Simulation summary

Crystal	Case	Functional	Remark	Infrared intensity (per cell, field normal to the surface) [km/mol]
amorphous SiO$_{2}$ surface model (OH coverage = 4.1 nm⁻²)	band of the C-C stretch of CH bonded to two C and Hf (the lower in wavenumber of 2 such; one mode per cell) at the reacting site before the step O-H* + O-Hf(C5H5)(NMe2)2* → (O)2Hf(C5H5)(NMe2)* + HNMe2 (earlier: HfCp(NMe2)3 binds at O-H and loses NMe2 as HNMe2), 1.5 nm² per periodic cell	r²SCAN+rVV10	not checked against measurements; one small patch, and a learned potential made the glass	0.3